With DFT-r2SCAN, we obtain for Ca3PdAu (No. 14) a modulus of the gold nuclear quadrupole coupling e²Qq/h of 145 MHz and a highest nuclear quadrupole resonance frequency of gold of 73.7 MHz. Calculations on Sc6IrBi2 (No. 189) with DFT-r2SCAN yield a modulus of the bismuth nuclear quadrupole coupling e²Qq/h of 10.5 MHz and a highest nuclear quadrupole resonance frequency of bismuth of 1.75 MHz. With HSE06 with spin–orbit coupling, we obtain for n-type carriers in ordered Bi2Te1.5Se1.5 (No. 160) a Seebeck coefficient at 900 K and a carrier concentration of 1e+18 cm⁻³ of -17 μV/K and a Seebeck coefficient at 900 K and a carrier concentration of 1e+19 cm⁻³ of -55 μV/K. Calculations on MnCo2Sn3 (No. 65) with r2SCAN with spin–orbit coupling yield a Mn orbital moment for magnetization along [1 −0.24 0] of 0.026 μ_B, a Co orbital moment for magnetization along [1 −0.24 0] of 0.071 μ_B and an orbital contribution to the Mn magnetic moment with spins oriented along the c axis of 0.021 μ_B. Calculations on Sc2Co3Al (No. 194) with DFT-r2SCAN yield a spin-wave stiffness coefficient of 691 meV Å² and an exchange stiffness A of 12 pJ/m. Calculations on MoPd12Ga3 (No. 123) with r2SCAN with spin–orbit coupling yield an orbital contribution to the Mo magnetic moment with spins oriented along the c axis of -0.001 μ_B and an orbital contribution to the Mo magnetic moment with spins oriented along the a axis of -0.003 μ_B. Calculations on KHg(SCN)3 (P21/m) with DFT-r2SCAN yield a modulus of the mercury nuclear quadrupole coupling e²Qq/h of 338 MHz and a highest nuclear quadrupole resonance frequency of mercury of 170 MHz. With r2SCAN with HSE06 band edges, we obtain for the Zr5Ge3/InGaAs2(001) metal-semiconductor junction (remark: this method failed its lab check) a Schottky barrier Φ_n of -0.23 eV and a Schottky barrier Φ_p of 0.75 eV. With HSE06 with spin–orbit coupling, we obtain for AsS2 (No. 4) a number density of carriers of each sign without doping at 900 K of 3.7e+14 per cm³. With r2SCAN+rVV10, we obtain for Sb-121 Mossbauer data on LaSbTe (No. 62) an EFG asymmetry (Sb) of 0.10. With DFT-r2SCAN, we obtain for CoTaTe2 (No. 14) (remark: With all its spins parallel, the crystal lies 21 meV per spin above this order in r2SCAN+rVV10, which is far less than in the model. So its spins don't follow the model, and none of these values can be relied on) a Néel temperature of 160 K, a paramagnetic Curie–Weiss temperature of -231 K and a spin-wave velocity along the slowest direction of 18 km s⁻¹. With DFT-r2SCAN, we obtain for GaAl2N3 (No. 8) (remark: signs depend on the cell's orientation) an electro-optic tensor element r51 of -0.84 pm/V, an electro-optic tensor element r11 of 0.82 pm/V, an electro-optic tensor element r13 of -0.73 pm/V, an electro-optic tensor element r21 of -0.58 pm/V, an electro-optic tensor element r33 of 0.41 pm/V and an electro-optic tensor element r62 of -0.39 pm/V. Calculations on C40 tantalum disilicide with DFT-r2SCAN yield a root mean square atomic displacement (Ta, ∥ c, 298 K) of 0.046 Å, a u_rms,⊥c(Ta, 298 K) of 0.047 Å, a root mean square atomic displacement (Si, ∥ c, 298 K) of 0.059 Å and a u_rms,⊥c(Si, 298 K) of 0.065 Å. Calculations on FeNiRh4Al2 (P4/mmm) with DFT-r2SCAN yield a product of resistivity and electron mean free path along the least favourable axis of 30.6 ×10⁻¹⁶ Ω m² and a current spin polarisation P of 82 %. Calculations on LiBiHg2S4 (No. 121) with r2SCAN+rVV10 yield a main component V_zz of the EFG tensor at Hg of 0.48 ×10²¹ V/m², an EFG asymmetry (Hg) of 0.00, a modulus of the mercury nuclear quadrupole coupling e²Qq/h of 4.51 MHz and a highest nuclear quadrupole resonance frequency of mercury of 2.26 MHz. Calculations on Cd_i in ordered Mg0.5Cd0.5Se (No. 156) (at the allowed chemical potentials that minimize its formation energy) with r2SCAN+rVV10 with HSE06 band edges (remark: further charges may be stable) yield a formation energy with the Fermi level at midgap of 1.00 eV. With DFT-r2SCAN, we obtain for BaBiF6 (P42/mcm) an effective hole mass parallel to the ab plane of 24 m0 and a hole effective mass along the c axis of 39 m0. Calculations on YNiPtGa (No. 186) with DFT-r2SCAN yield a main component V_zz of the EFG tensor at Pt of 7.56 ×10²¹ V/m² and an EFG asymmetry (Pt) of 0.00. Calculations on MnFe4 (No. 69) with r2SCAN with spin–orbit coupling yield a magnetic anisotropy energy density of 0.11 MJ/m³ and a MAE of 0.0085 meV per magnetic atom. With r2SCAN shifted to the HSE06 gap with spin–orbit coupling, we obtain for Pa(SO4)2I (No. 164) a 589 nm refractive index of 1.96. Calculations on Cs3(B12H12)Br (No. 166) (300 K) with DFT-r2SCAN yield a 4ph percentage of the scattering rate of heat-carrying modes of 12 and a percentage of κ_lat carried by phonon coherences of 14. With r2SCAN+U, we obtain for a random mixed crystal of Ni0.25Mn0.75TiO3 (No. 148) a net spin magnetization of 0.00 μ_B/atom. Calculations on ferroelectric KDP (300 K) with DFT-r2SCAN yield a κ_L along b in a single 100 nm grain of 2.2 W/m·K. Calculations on Sr2PtScO6 (No. 12) with DFT-r2SCAN yield a Curie temperature (Tc) of 137 K, a magnetic transition temperature (MFA) of 200 K, a paramagnetic Curie–Weiss temperature of 200 K and a magnon energy bandwidth of 155 meV. Calculations on Na3LaNp2Te6 (C2/m) with r2SCAN+rVV10 yield an average net Bader charge per Na atom of 0.86 e, an average net Bader charge per La atom of 1.74 e, an average net Bader charge per Np atom of 1.68 e and an average net Bader charge per Te atom of -1.28 e. Calculations on O_i in lithium hafnate (No. 15) with r2SCAN with HSE06 band edges yield a classical barrier for nonradiative electron capture in the -1 charge state of 0.13 eV, an emission peak energy for radiative electron capture in charge state -1 of 0.94 eV and a spectral width of the emission at T = 300 K (e⁻ capture, initial q = -1) of 0.88 eV. With DFT-r2SCAN, we obtain for Co2PtS4 (No. 227) a lowest bulk plasmon energy of 22.81 eV. With DFT-r2SCAN, we obtain for Na2Li2B2O5 (No. 63) (300 K) a κ_L ∥ a (within one 100 nm grain) of 4.7 W/m·K. With r2SCAN with spin–orbit coupling, we obtain for Y2Co2Ga3 (C2/m) a magnetic anisotropy energy density of 0.11 MJ/m³ and a MAE of 0.042 meV per magnetic atom. Calculations on K2AuTaS4 (No. 70) with r2SCAN+rVV10 yield a modulus of the gold nuclear quadrupole coupling e²Qq/h of 189 MHz and a highest nuclear quadrupole resonance frequency of gold of 94.9 MHz. Calculations on the 193Ir Mössbauer spectrum of SmIrSb (Pnma) with DFT-r2SCAN yield a quadrupole splitting ΔE_Q of Ir of 1.55 mm/s, a main component V_zz of the EFG tensor at Ir of 9.63 ×10²¹ V/m² and an EFG asymmetry (Ir) of 0.53. With r2SCAN with spin–orbit coupling, we obtain for n-type carriers in tungsten sulfoselenide (No. 164) (remark: The undoped crystal's own electrons and holes change the coefficient by 10 μV/K or more up to 10¹⁹ per cm³ at 900 K, and the second set's often at heavier doping and lower temperature too. Those values hang on the gap, and on giving electrons and holes the same relaxation time. r2SCAN usually makes a gap too narrow. HSE06 gives these bands a gap of 0.96 eV) a maximum S²σ/τ at 600 K for abs(S) ≥ 100 μV/K of 17 ×10¹⁰ W/(m K² s).